First-principles data

## bare m-HfO₂(1̄11) surface, N atom (in C4H10N; bonded to 2 C, and to Hf of the surface) of the adsorbed product of the step SiH2(NEt2)2 → SiH2(NEt2)* + NEt2*, at a coverage of 0.76/nm²
PBEsol ΔSCF on r2SCAN+rVV10 geometries results
remark: its lab check passed, but had no case like this; the product may have lower forms
binding energy E_b of the nitrogen 1s level with respect to the vacuum level of the surface without adsorbates (calibrated to one measured line): 402.13 eV

## clean (101̄0)-oriented AlN surface, surface N atom (bonded to 3 Al, and to C of the adsorbate; 0.1 Å above the adsorbate-free surface's top heavy atom) beside intact adsorbed Mo(CO)6, at a coverage of 1.08/nm²
r2SCAN ΔSCF on r2SCAN+rVV10 geometries results
remark: its lab check passed, but had no case like this; a bond of the surface opens
binding energy E_b of the nitrogen 1s level with respect to the vacuum level of the surface without adsorbates (calibrated to one measured line): 402.52 eV
binding energy offset of the nitrogen 1s photoemission peak from the substrate's own peak: 1.41 eV
initial-state part of BE(N 1s) − BE(substrate N 1s): 1.36 eV
N 1s final-state shift vs. the substrate line: 0.05 eV